Relaxed structures from a DFT study of a neutral Si atom on As's site in clean GaAs(001)-c(4×4)β

They can include metastable forms and reference structures, such as a clean host or a free molecule. Learned potentials proposed many of the starting structures, and made any amorphous part.

A slab (As61Ga48H12Si, net moment 1 μB), relaxed in r2SCAN+rVV10 with the first 28 atoms held:
122
Lattice="11.2954 0 0 0 11.2954 0 0 0 32.5" pbc="T T F"
H 3.413 0.589 6
H 9.061 0.589 6
H 5.058 2.235 6
H 10.706 2.235 6
H 0.589 3.413 6
H 6.237 3.413 6
H 3.413 6.237 6
H 9.061 6.237 6
H 5.058 7.882 6
H 10.706 7.882 6
H 0.589 9.061 6
H 6.237 9.061 6
As 4.236 1.412 6.994
As 9.883 1.412 6.994
As 1.412 4.236 6.994
As 7.06 4.236 6.994
As 4.236 7.06 6.994
As 9.883 7.06 6.994
As 1.412 9.883 6.994
As 7.06 9.883 6.994
Ga 0 0 8.406
Ga 5.648 0 8.406
Ga 2.824 2.824 8.406
Ga 8.472 2.824 8.406
Ga 0 5.648 8.406
Ga 5.648 5.648 8.406
Ga 2.824 8.472 8.406
Ga 8.472 8.472 8.406
As 1.422 1.373 9.816
As 7.07 1.373 9.819
As 4.197 4.246 9.822
As 9.846 4.246 9.814
As 1.423 7.021 9.819
As 7.071 7.021 9.814
As 4.197 9.895 9.814
As 9.845 9.895 9.822
Ga 5.611 2.785 11.203
Ga 11.257 2.786 11.195
Ga 5.61 8.434 11.191
Ga 11.258 8.433 11.203
Ga 2.748 5.574 11.269
Ga 8.398 5.573 11.256
Ga 2.75 11.221 11.26
Ga 8.397 11.223 11.269
As 4.188 1.361 12.621
As 9.839 1.374 12.622
As 4.195 7.02 12.619
As 9.835 7.008 12.618
As 1.338 4.169 12.666
As 7 4.173 12.662
As 1.351 9.819 12.665
As 6.987 9.812 12.663
Ga 2.773 2.758 14.049
Ga 5.595 5.609 14.048
Ga 8.421 8.401 14.048
Ga 11.239 11.257 14.05
Ga 8.434 2.776 14.061
Ga 11.221 5.596 14.062
Ga 2.789 8.416 14.057
Ga 5.58 11.241 14.057
As 7.009 1.356 15.446
As 4.183 4.188 15.439
As 1.362 7.004 15.447
As 9.825 9.829 15.439
As 1.355 1.363 15.473
As 9.822 4.191 15.502
As 7.012 7.001 15.48
As 4.18 9.833 15.494
Ga 5.592 2.77 16.845
Ga 2.763 5.581 16.849
Ga 11.248 8.426 16.845
Ga 8.424 11.242 16.849
Ga 11.246 2.771 16.91
Ga 8.404 5.601 16.929
Ga 5.606 8.411 16.902
Ga 2.755 11.251 16.898
As 9.816 1.331 18.286
As 4.175 1.396 18.28
As 6.984 4.141 18.3
As 1.385 4.196 18.294
As 4.152 6.985 18.279
As 9.87 7.027 18.294
As 1.32 9.837 18.287
As 7.026 9.86 18.285
Ga 2.763 2.779 19.74
Ga 8.441 2.754 19.729
Ga 5.517 5.517 19.684
Ga 11.254 5.573 19.73
Ga 2.745 8.424 19.669
Ga 8.497 8.491 19.684
Ga 5.584 11.269 19.669
Ga 11.23 11.251 19.74
As 6.991 7.02 20.902
Si 9.869 4.142 21.018
As 4.104 9.907 21.025
As 1.367 1.349 21.136
As 6.97 1.366 21.127
As 1.35 7.041 21.128
As 4.138 4.159 21.253
As 9.852 9.873 21.253
Ga 8.435 5.575 22.178
Ga 5.577 8.436 22.205
Ga 11.227 2.789 22.489
Ga 8.459 0.127 22.61
Ga 5.481 2.586 22.647
Ga 2.587 5.55 22.611
Ga 0.13 8.531 22.647
Ga 2.759 11.251 22.592
As 7.031 4.351 23.742
As 9.661 6.979 23.741
As 4.287 7.102 23.759
As 6.91 9.724 23.76
As 9.857 1.511 24.081
As 1.207 4.153 24.087
As 4.066 1.293 24.181
As 1.422 9.945 24.182
As 8.778 3.397 25.227
As 10.613 5.234 25.228
As 6.068 6.132 25.211
As 7.88 7.943 25.211
As 3.345 8.83 25.271
As 5.18 10.666 25.272

A slab (As61Ga48H12Si, net moment 1 μB), relaxed in r2SCAN+rVV10 with the first 28 atoms held:
122
Lattice="11.2954 0 0 0 11.2954 0 0 0 32.5" pbc="T T F"
H 3.413 0.589 6
H 9.061 0.589 6
H 5.058 2.235 6
H 10.706 2.235 6
H 0.589 3.413 6
H 6.237 3.413 6
H 3.413 6.237 6
H 9.061 6.237 6
H 5.058 7.882 6
H 10.706 7.882 6
H 0.589 9.061 6
H 6.237 9.061 6
As 4.236 1.412 6.994
As 9.883 1.412 6.994
As 1.412 4.236 6.994
As 7.06 4.236 6.994
As 4.236 7.06 6.994
As 9.883 7.06 6.994
As 1.412 9.883 6.994
As 7.06 9.883 6.994
Ga 0 0 8.406
Ga 5.648 0 8.406
Ga 2.824 2.824 8.406
Ga 8.472 2.824 8.406
Ga 0 5.648 8.406
Ga 5.648 5.648 8.406
Ga 2.824 8.472 8.406
Ga 8.472 8.472 8.406
As 1.423 1.373 9.816
As 7.07 1.373 9.819
As 4.197 4.246 9.821
As 9.845 4.246 9.814
As 1.423 7.021 9.819
As 7.07 7.021 9.814
As 4.197 9.894 9.814
As 9.845 9.895 9.821
Ga 5.61 2.785 11.203
Ga 11.257 2.786 11.194
Ga 5.61 8.435 11.192
Ga 11.26 8.433 11.202
Ga 2.748 5.574 11.268
Ga 8.397 5.573 11.257
Ga 2.751 11.221 11.261
Ga 8.397 11.224 11.268
As 4.19 1.36 12.622
As 9.839 1.374 12.621
As 4.195 7.019 12.618
As 9.835 7.01 12.618
As 1.34 4.167 12.665
As 6.999 4.172 12.662
As 1.352 9.818 12.666
As 6.989 9.814 12.662
Ga 2.775 2.757 14.05
Ga 5.593 5.607 14.049
Ga 8.423 8.407 14.049
Ga 11.238 11.256 14.049
Ga 8.433 2.773 14.061
Ga 11.224 5.598 14.057
Ga 2.793 8.417 14.058
Ga 5.584 11.243 14.06
As 4.185 4.181 15.443
As 1.364 7.002 15.446
As 9.826 9.834 15.446
As 1.361 1.353 15.471
As 7.013 1.356 15.451
As 9.826 4.189 15.496
As 7.012 7.003 15.471
As 4.185 9.831 15.494
Ga 2.762 5.577 16.847
Ga 11.254 8.43 16.844
Ga 5.594 2.768 16.855
Ga 11.251 2.765 16.898
Ga 8.405 5.604 16.913
Ga 5.616 8.415 16.901
Ga 2.764 11.247 16.905
Ga 8.424 11.246 16.864
As 9.828 1.338 18.294
As 4.193 1.373 18.286
As 6.998 4.146 18.291
As 1.394 4.173 18.295
As 4.159 6.979 18.268
As 9.865 7.034 18.282
As 1.331 9.829 18.296
As 7.022 9.861 18.294
Ga 5.642 0.021 19.725
Ga 8.383 2.713 19.727
Ga 2.794 2.761 19.74
Ga 5.524 5.52 19.671
Ga 11.27 5.596 19.677
Ga 2.745 8.392 19.672
Ga 8.512 8.515 19.687
Ga 11.233 11.241 19.744
As 7.025 7.005 20.884
As 9.907 4.109 21.022
As 4.138 9.87 20.999
Si 7.031 1.324 21.149
As 1.356 1.366 21.132
As 1.36 6.999 21.14
As 4.146 4.169 21.25
As 9.873 9.87 21.277
Ga 8.447 5.594 22.206
Ga 5.623 8.431 22.215
Ga 5.631 2.669 22.541
Ga 2.701 11.172 22.521
Ga 8.525 0.211 22.626
Ga 11.259 2.774 22.594
Ga 2.575 5.499 22.64
Ga 0.147 8.51 22.633
As 4.332 7.059 23.739
As 7.107 4.323 23.773
As 9.732 6.934 23.757
As 7.018 9.693 23.754
As 4.247 1.143 23.943
As 9.965 1.441 24.199
As 1.302 4.087 24.18
As 1.449 9.898 24.189
As 6.114 6.101 25.209
As 7.94 7.891 25.214
As 3.391 8.782 25.248
As 5.222 10.611 25.221
As 8.847 3.366 25.273
As 10.674 5.203 25.271

A slab (As61Ga48H12Si, net moment 0.9 μB), relaxed in r2SCAN+rVV10 with the first 28 atoms held:
122
Lattice="11.2954 0 0 0 11.2954 0 0 0 32.5" pbc="T T F"
H 3.413 0.589 6
H 9.061 0.589 6
H 5.058 2.235 6
H 10.706 2.235 6
H 0.589 3.413 6
H 6.237 3.413 6
H 3.413 6.237 6
H 9.061 6.237 6
H 5.058 7.882 6
H 10.706 7.882 6
H 0.589 9.061 6
H 6.237 9.061 6
As 4.236 1.412 6.994
As 9.883 1.412 6.994
As 1.412 4.236 6.994
As 7.06 4.236 6.994
As 4.236 7.06 6.994
As 9.883 7.06 6.994
As 1.412 9.883 6.994
As 7.06 9.883 6.994
Ga 0 0 8.406
Ga 5.648 0 8.406
Ga 2.824 2.824 8.406
Ga 8.472 2.824 8.406
Ga 0 5.648 8.406
Ga 5.648 5.648 8.406
Ga 2.824 8.472 8.406
Ga 8.472 8.472 8.406
As 1.421 1.375 9.815
As 7.07 1.374 9.819
As 4.198 4.246 9.821
As 9.846 4.245 9.814
As 1.422 7.022 9.819
As 7.069 7.022 9.813
As 4.198 9.894 9.814
As 9.846 9.893 9.821
Ga 5.612 2.786 11.205
Ga 11.259 2.788 11.197
Ga 5.612 8.436 11.193
Ga 11.262 8.435 11.206
Ga 2.751 5.577 11.269
Ga 8.401 5.578 11.257
Ga 2.753 11.225 11.259
Ga 8.4 11.226 11.269
As 4.19 1.363 12.622
As 9.844 1.375 12.623
As 4.197 7.022 12.619
As 9.837 7.012 12.62
As 1.343 4.169 12.665
As 7.001 4.176 12.661
As 1.355 9.823 12.665
As 6.991 9.815 12.662
Ga 2.776 2.759 14.055
Ga 8.438 2.779 14.059
Ga 5.595 5.611 14.052
Ga 11.226 5.598 14.059
Ga 2.795 8.422 14.059
Ga 8.426 8.409 14.052
Ga 5.582 11.242 14.058
Ga 11.244 11.26 14.055
As 7.012 1.358 15.441
As 4.185 4.19 15.446
As 1.366 7.007 15.441
As 9.83 9.835 15.446
As 1.366 1.358 15.479
As 9.831 4.189 15.497
As 7.015 7.005 15.477
As 4.186 9.834 15.497
Ga 5.592 2.763 16.846
Ga 11.262 8.432 16.846
Ga 11.254 2.771 16.911
Ga 2.759 5.588 16.853
Ga 8.41 5.603 16.915
Ga 5.612 8.413 16.907
Ga 2.767 11.247 16.918
Ga 8.426 11.255 16.854
As 9.843 1.317 18.29
As 4.181 1.405 18.292
As 6.987 4.149 18.288
As 1.407 4.176 18.297
As 4.158 6.984 18.282
As 9.87 7.032 18.28
As 1.32 9.838 18.298
As 7.035 9.861 18.288
Ga 8.428 2.742 19.678
Ga 5.511 5.507 19.687
Ga 11.274 5.594 19.677
Ga 2.753 8.426 19.676
Ga 8.514 8.505 19.687
Ga 5.591 11.269 19.676
Ga 2.732 2.731 19.795
Ga 11.287 11.291 19.794
As 7.014 7.006 20.878
As 9.915 4.105 21.044
As 4.112 9.907 21.046
As 7.012 1.355 21.133
As 1.369 7.007 21.133
Si 1.376 1.348 21.16
As 4.156 4.143 21.246
As 9.877 9.863 21.245
Ga 8.427 5.588 22.194
Ga 5.596 8.422 22.193
Ga 8.527 0.134 22.623
Ga 5.488 2.558 22.629
Ga 0.009 2.72 22.551
Ga 2.587 5.491 22.624
Ga 0.165 8.531 22.628
Ga 2.728 11.291 22.574
As 7.064 4.296 23.732
As 9.721 6.952 23.731
As 4.317 7.058 23.736
As 6.96 9.7 23.737
As 4.119 1.238 24.179
As 9.911 1.463 24.154
As 1.261 4.109 24.159
As 1.485 9.899 24.179
As 8.804 3.377 25.232
As 10.64 5.216 25.234
As 6.108 6.091 25.17
As 7.928 7.909 25.17
As 3.402 8.783 25.26
As 5.235 10.616 25.261

A slab (As61Ga48H12Si, net moment 0.7 μB), relaxed in r2SCAN+rVV10 with the first 28 atoms held:
122
Lattice="11.2954 0 0 0 11.2954 0 0 0 32.5" pbc="T T F"
H 3.413 0.589 6
H 9.061 0.589 6
H 5.058 2.235 6
H 10.706 2.235 6
H 0.589 3.413 6
H 6.237 3.413 6
H 3.413 6.237 6
H 9.061 6.237 6
H 5.058 7.882 6
H 10.706 7.882 6
H 0.589 9.061 6
H 6.237 9.061 6
As 4.236 1.412 6.994
As 9.883 1.412 6.994
As 1.412 4.236 6.994
As 7.06 4.236 6.994
As 4.236 7.06 6.994
As 9.883 7.06 6.994
As 1.412 9.883 6.994
As 7.06 9.883 6.994
Ga 0 0 8.406
Ga 5.648 0 8.406
Ga 2.824 2.824 8.406
Ga 8.472 2.824 8.406
Ga 0 5.648 8.406
Ga 5.648 5.648 8.406
Ga 2.824 8.472 8.406
Ga 8.472 8.472 8.406
As 1.421 1.375 9.816
As 7.068 1.377 9.819
As 4.2 4.244 9.821
As 9.845 4.246 9.814
As 1.421 7.023 9.819
As 7.07 7.021 9.813
As 4.198 9.893 9.814
As 9.847 9.893 9.822
Ga 5.615 2.789 11.212
Ga 11.258 2.79 11.198
Ga 5.613 8.435 11.194
Ga 11.262 8.436 11.208
Ga 2.755 5.58 11.269
Ga 8.401 5.577 11.262
Ga 2.755 11.226 11.261
Ga 8.403 11.23 11.269
As 4.191 1.364 12.626
As 9.842 1.38 12.626
As 4.199 7.023 12.623
As 9.838 7.014 12.624
As 1.343 4.174 12.661
As 7.002 4.179 12.671
As 1.356 9.824 12.668
As 6.993 9.817 12.656
Ga 2.775 2.766 14.054
Ga 8.438 2.779 14.076
Ga 5.595 5.616 14.068
Ga 11.228 5.597 14.064
Ga 2.796 8.421 14.065
Ga 8.421 8.412 14.054
Ga 5.588 11.24 14.059
Ga 11.243 11.263 14.057
As 7 1.36 15.448
As 9.828 9.84 15.447
As 1.364 1.366 15.48
As 4.184 4.182 15.45
As 9.823 4.21 15.503
As 1.366 7.008 15.451
As 7.025 7.009 15.484
As 4.186 9.837 15.501
Ga 5.632 2.806 16.882
Ga 11.241 2.776 16.905
Ga 2.773 5.589 16.861
Ga 5.61 8.406 16.914
Ga 11.254 8.433 16.851
Ga 2.765 11.254 16.916
Ga 8.424 11.26 16.857
Ga 8.361 5.564 16.966
As 9.828 1.34 18.303
As 4.183 1.406 18.284
As 1.388 4.188 18.3
Si 6.972 4.155 18.296
As 4.155 6.988 18.3
As 9.858 7.04 18.271
As 1.323 9.842 18.3
As 7.029 9.87 18.29
Ga 8.365 2.779 19.648
Ga 5.537 5.461 19.656
Ga 11.256 5.608 19.684
Ga 2.742 8.417 19.684
Ga 8.498 8.497 19.689
Ga 5.594 11.284 19.685
Ga 2.776 2.778 19.762
Ga 11.234 11.253 19.758
As 6.985 7.015 20.876
As 9.884 4.115 21.025
As 4.109 9.907 21.032
As 1.351 7.014 21.148
As 1.352 1.369 21.153
As 7.006 1.368 21.151
As 4.135 4.168 21.274
As 9.854 9.875 21.264
Ga 8.404 5.596 22.193
Ga 5.587 8.429 22.206
Ga 5.474 2.569 22.641
Ga 11.239 2.776 22.592
Ga 0.133 8.523 22.646
Ga 2.756 11.253 22.597
Ga 8.497 0.145 22.651
Ga 2.558 5.5 22.656
As 7.046 4.313 23.737
As 9.685 6.952 23.74
As 4.293 7.076 23.743
As 6.929 9.713 23.758
As 4.08 1.273 24.192
As 9.893 1.469 24.174
As 1.24 4.115 24.191
As 1.437 9.922 24.183
As 6.083 6.103 25.189
As 7.898 7.914 25.193
As 8.778 3.391 25.261
As 10.608 5.226 25.266
As 3.364 8.804 25.266
As 5.194 10.639 25.274

A slab (As61Ga48H12Si, net moment 0.6 μB), relaxed in r2SCAN+rVV10 with the first 28 atoms held:
122
Lattice="11.2954 0 0 0 11.2954 0 0 0 32.5" pbc="T T F"
H 3.413 0.589 6
H 9.061 0.589 6
H 5.058 2.235 6
H 10.706 2.235 6
H 0.589 3.413 6
H 6.237 3.413 6
H 3.413 6.237 6
H 9.061 6.237 6
H 5.058 7.882 6
H 10.706 7.882 6
H 0.589 9.061 6
H 6.237 9.061 6
As 4.236 1.412 6.994
As 9.883 1.412 6.994
As 1.412 4.236 6.994
As 7.06 4.236 6.994
As 4.236 7.06 6.994
As 9.883 7.06 6.994
As 1.412 9.883 6.994
As 7.06 9.883 6.994
Ga 0 0 8.406
Ga 5.648 0 8.406
Ga 2.824 2.824 8.406
Ga 8.472 2.824 8.406
Ga 0 5.648 8.406
Ga 5.648 5.648 8.406
Ga 2.824 8.472 8.406
Ga 8.472 8.472 8.406
As 1.421 1.375 9.816
As 7.069 1.376 9.819
As 4.2 4.244 9.821
As 9.845 4.246 9.814
As 1.422 7.023 9.819
As 7.07 7.021 9.814
As 4.198 9.893 9.814
As 9.847 9.893 9.822
Ga 5.616 2.789 11.212
Ga 11.258 2.79 11.197
Ga 5.613 8.435 11.194
Ga 11.262 8.435 11.209
Ga 2.755 5.58 11.269
Ga 8.401 5.577 11.262
Ga 2.755 11.226 11.261
Ga 8.403 11.23 11.269
As 4.192 1.363 12.626
As 9.844 1.378 12.626
As 4.201 7.022 12.622
As 9.838 7.013 12.624
As 1.343 4.173 12.66
As 7.003 4.178 12.671
As 1.357 9.823 12.668
As 6.994 9.817 12.656
Ga 2.775 2.765 14.053
Ga 8.439 2.778 14.076
Ga 5.596 5.615 14.067
Ga 11.228 5.596 14.063
Ga 2.797 8.42 14.065
Ga 8.422 8.412 14.054
Ga 5.589 11.24 14.061
Ga 11.245 11.261 14.057
As 4.185 4.179 15.447
As 1.368 7.005 15.45
As 9.831 9.838 15.448
As 1.368 1.361 15.481
As 7.004 1.359 15.45
As 9.827 4.205 15.504
As 7.029 7.005 15.483
As 4.19 9.833 15.501
Ga 5.632 2.81 16.882
Ga 11.245 2.772 16.907
Ga 2.773 5.586 16.859
Ga 5.614 8.403 16.914
Ga 11.255 8.43 16.851
Ga 2.77 11.25 16.917
Ga 8.428 11.26 16.86
Ga 8.363 5.561 16.964
As 9.836 1.334 18.307
As 4.193 1.398 18.285
Si 6.984 4.146 18.298
As 1.397 4.179 18.3
As 4.162 6.978 18.298
As 9.867 7.03 18.271
As 1.331 9.833 18.299
As 7.038 9.862 18.29
Ga 8.372 2.779 19.654
Ga 5.538 5.456 19.658
Ga 11.261 5.596 19.685
Ga 2.746 8.407 19.685
Ga 8.506 8.489 19.689
Ga 5.606 11.278 19.686
Ga 2.784 2.767 19.761
Ga 11.242 11.245 19.759
As 7 6.998 20.874
As 9.902 4.099 21.032
As 4.126 9.89 21.031
As 1.364 6.996 21.149
As 1.363 1.357 21.154
As 7.024 1.353 21.155
As 4.148 4.153 21.275
As 9.867 9.861 21.265
Ga 8.418 5.583 22.195
Ga 5.6 8.412 22.212
Ga 5.492 2.558 22.641
Ga 11.252 2.766 22.602
Ga 0.14 8.504 22.644
Ga 2.769 11.243 22.591
Ga 8.518 0.138 22.656
Ga 2.566 5.48 22.66
As 7.067 4.295 23.741
As 9.702 6.932 23.746
As 4.309 7.054 23.746
As 6.95 9.695 23.759
As 4.099 1.253 24.186
As 9.921 1.445 24.188
As 1.265 4.09 24.205
As 1.459 9.9 24.173
As 6.099 6.083 25.193
As 7.914 7.897 25.199
As 8.796 3.37 25.266
As 10.625 5.205 25.271
As 3.38 8.788 25.264
As 5.211 10.622 25.27

A slab (As61Ga48H12Si, net moment 0.1 μB), relaxed in r2SCAN+rVV10 with the first 28 atoms held:
122
Lattice="11.2954 0 0 0 11.2954 0 0 0 32.5" pbc="T T F"
H 3.413 0.589 6
H 9.061 0.589 6
H 5.058 2.235 6
H 10.706 2.235 6
H 0.589 3.413 6
H 6.237 3.413 6
H 3.413 6.237 6
H 9.061 6.237 6
H 5.058 7.882 6
H 10.706 7.882 6
H 0.589 9.061 6
H 6.237 9.061 6
As 4.236 1.412 6.994
As 9.883 1.412 6.994
As 1.412 4.236 6.994
As 7.06 4.236 6.994
As 4.236 7.06 6.994
As 9.883 7.06 6.994
As 1.412 9.883 6.994
As 7.06 9.883 6.994
Ga 0 0 8.406
Ga 5.648 0 8.406
Ga 2.824 2.824 8.406
Ga 8.472 2.824 8.406
Ga 0 5.648 8.406
Ga 5.648 5.648 8.406
Ga 2.824 8.472 8.406
Ga 8.472 8.472 8.406
As 1.422 1.375 9.816
As 7.068 1.375 9.819
As 4.199 4.243 9.822
As 9.847 4.245 9.815
As 1.42 7.023 9.819
As 7.069 7.023 9.814
As 4.198 9.894 9.815
As 9.847 9.892 9.822
Ga 5.612 2.786 11.211
Ga 11.263 2.791 11.198
Ga 5.615 8.44 11.195
Ga 11.264 8.438 11.209
Ga 2.754 5.578 11.268
Ga 8.404 5.58 11.257
Ga 2.758 11.228 11.264
Ga 8.401 11.228 11.268
As 4.192 1.365 12.633
As 9.844 1.378 12.619
As 4.199 7.023 12.616
As 9.838 7.015 12.625
As 1.344 4.174 12.667
As 7.003 4.179 12.665
As 1.357 9.824 12.669
As 6.992 9.819 12.665
Ga 2.776 2.766 14.066
Ga 8.442 2.779 14.06
Ga 5.596 5.617 14.053
Ga 11.23 5.604 14.066
Ga 2.802 8.422 14.061
Ga 8.426 8.413 14.057
Ga 5.588 11.243 14.074
Ga 11.246 11.267 14.053
As 4.195 4.194 15.45
As 9.831 9.844 15.448
As 1.367 1.353 15.481
As 7.013 1.376 15.451
As 9.829 4.195 15.503
As 1.369 7.012 15.452
As 7.011 7.012 15.485
As 4.174 9.84 15.503
Ga 2.812 0.003 16.95
Ga 5.552 2.729 16.878
Ga 11.265 2.777 16.907
Ga 2.765 5.581 16.86
Ga 8.407 5.608 16.924
Ga 5.611 8.428 16.914
Ga 11.26 8.441 16.851
Ga 8.421 11.256 16.858
As 9.834 1.342 18.295
Si 4.185 1.408 18.304
As 1.394 4.187 18.315
As 6.973 4.154 18.284
As 4.152 6.993 18.286
As 9.867 7.047 18.286
As 1.332 9.851 18.291
As 7.032 9.875 18.303
Ga 5.572 0.028 19.644
Ga 2.821 2.738 19.723
Ga 8.404 2.75 19.688
Ga 5.505 5.511 19.693
Ga 11.271 5.609 19.683
Ga 2.747 8.432 19.686
Ga 8.508 8.515 19.69
Ga 11.252 11.26 19.761
As 7.003 7.022 20.88
As 9.892 4.13 21.034
As 4.126 9.916 21.028
As 1.359 7.02 21.149
As 1.357 1.39 21.156
As 7.006 1.358 21.154
As 4.131 4.162 21.271
As 9.866 9.886 21.268
Ga 8.411 5.603 22.209
Ga 5.589 8.434 22.207
Ga 5.489 2.581 22.639
Ga 11.244 2.775 22.601
Ga 0.15 8.536 22.647
Ga 2.765 11.262 22.582
Ga 8.519 0.165 22.661
Ga 2.572 5.51 22.655
As 9.699 6.965 23.743
As 6.94 9.724 23.748
As 7.056 4.322 23.751
As 4.302 7.087 23.754
As 4.087 1.283 24.182
As 9.912 1.476 24.2
As 1.255 4.118 24.189
As 1.45 9.939 24.184
As 6.096 6.118 25.197
As 7.91 7.932 25.193
As 8.795 3.406 25.271
As 10.627 5.238 25.267
As 3.377 8.822 25.269
As 5.208 10.654 25.265

A slab (As61Ga48H12Si, net moment 0.6 μB), relaxed in r2SCAN+rVV10 with the first 28 atoms held:
122
Lattice="11.2954 0 0 0 11.2954 0 0 0 32.5" pbc="T T F"
H 3.413 0.589 6
H 9.061 0.589 6
H 5.058 2.235 6
H 10.706 2.235 6
H 0.589 3.413 6
H 6.237 3.413 6
H 3.413 6.237 6
H 9.061 6.237 6
H 5.058 7.882 6
H 10.706 7.882 6
H 0.589 9.061 6
H 6.237 9.061 6
As 4.236 1.412 6.994
As 9.883 1.412 6.994
As 1.412 4.236 6.994
As 7.06 4.236 6.994
As 4.236 7.06 6.994
As 9.883 7.06 6.994
As 1.412 9.883 6.994
As 7.06 9.883 6.994
Ga 0 0 8.406
Ga 5.648 0 8.406
Ga 2.824 2.824 8.406
Ga 8.472 2.824 8.406
Ga 0 5.648 8.406
Ga 5.648 5.648 8.406
Ga 2.824 8.472 8.406
Ga 8.472 8.472 8.406
As 1.423 1.374 9.816
As 7.068 1.375 9.819
As 4.199 4.244 9.821
As 9.847 4.245 9.814
As 1.421 7.022 9.819
As 7.069 7.023 9.814
As 4.198 9.894 9.815
As 9.846 9.892 9.822
Ga 5.612 2.786 11.211
Ga 11.263 2.791 11.198
Ga 5.614 8.439 11.195
Ga 11.263 8.437 11.208
Ga 2.753 5.578 11.268
Ga 8.403 5.579 11.258
Ga 2.757 11.228 11.264
Ga 8.4 11.228 11.268
As 4.191 1.365 12.632
As 9.844 1.378 12.617
As 4.198 7.023 12.615
As 9.837 7.015 12.624
As 1.343 4.173 12.667
As 7.002 4.18 12.664
As 1.356 9.824 12.668
As 6.99 9.82 12.664
Ga 2.776 2.766 14.067
Ga 8.441 2.778 14.06
Ga 5.594 5.616 14.054
Ga 11.229 5.603 14.066
Ga 2.801 8.422 14.061
Ga 8.425 8.414 14.057
Ga 5.587 11.243 14.075
Ga 11.245 11.267 14.053
As 7.012 1.378 15.449
As 4.194 4.194 15.449
As 9.83 9.844 15.447
As 1.365 1.353 15.48
As 9.827 4.196 15.501
As 1.367 7.012 15.45
As 7.01 7.013 15.482
As 4.17 9.841 15.501
Ga 5.554 2.729 16.883
Ga 11.263 2.777 16.906
Ga 2.764 5.581 16.86
Ga 8.406 5.61 16.924
Ga 5.608 8.429 16.912
Ga 11.258 8.44 16.851
Ga 8.42 11.257 16.857
Ga 2.809 0.001 16.955
As 9.831 1.344 18.293
Si 4.178 1.411 18.298
As 1.392 4.188 18.312
As 6.971 4.159 18.281
As 4.149 6.995 18.284
As 9.862 7.049 18.284
As 1.326 9.851 18.289
As 7.026 9.878 18.299
Ga 5.568 0.03 19.648
Ga 2.82 2.738 19.729
Ga 8.402 2.755 19.686
Ga 5.504 5.514 19.691
Ga 11.269 5.611 19.684
Ga 2.743 8.434 19.685
Ga 8.504 8.517 19.69
Ga 11.248 11.262 19.76
As 6.997 7.026 20.879
As 9.886 4.136 21.033
As 4.119 9.921 21.027
As 1.354 7.024 21.148
As 1.351 1.393 21.155
As 7.001 1.365 21.151
As 4.128 4.168 21.27
As 9.86 9.889 21.267
Ga 8.408 5.609 22.21
Ga 5.585 8.438 22.206
Ga 5.484 2.587 22.639
Ga 11.239 2.779 22.6
Ga 0.146 8.541 22.647
Ga 2.758 11.265 22.583
Ga 8.512 0.167 22.658
Ga 2.568 5.515 22.655
As 9.694 6.972 23.744
As 6.934 9.73 23.748
As 7.05 4.329 23.751
As 4.295 7.094 23.755
As 4.081 1.289 24.181
As 9.902 1.484 24.196
As 1.248 4.124 24.187
As 1.443 9.944 24.185
As 6.09 6.123 25.197
As 7.905 7.939 25.193
As 8.788 3.412 25.273
As 10.621 5.244 25.268
As 3.371 8.827 25.27
As 5.203 10.661 25.265
